DFT results

Within r2SCAN, MoPt3 (Pm-3m) (+1.5% biaxial strain in the (001) plane, other dimensions held) is found to have a density of states within about 0.2 eV of the Fermi level of 0.722 states/eV per atom, a spin polarisation near the Fermi level of 71.09 %, a largest spin moment on one atom of 1.726 μB, an energy relative to the unstrained cell of 11.30 meV/atom and a mean in-plane stress, positive in tension of 7.916 GPa.
Within optB86b-vdW+SOC, TiAuAg (I4mm) is found to have a density of states within about 0.2 eV of the Fermi level of 0.611 states/eV per atom, a largest spin moment on one atom of 0.349 μB and a largest orbital moment on one atom, in size of 0.033 μB.
Within r2SCAN, CoRh2Se4 (C2/m) is found to have a density of states within about 0.2 eV of the Fermi level of 0.272 states/eV per atom, a spin polarisation near the Fermi level of -27.55 % and a largest spin moment on one atom of 2.246 μB.
Within rev-vdW-DF2, HfZrI4Cl2 (C2) ((001) in-plane biaxial strain of -1%) (remark: doubtful) is found to have a density of states within about 0.2 eV of the Fermi level of 0.516 states/eV per atom.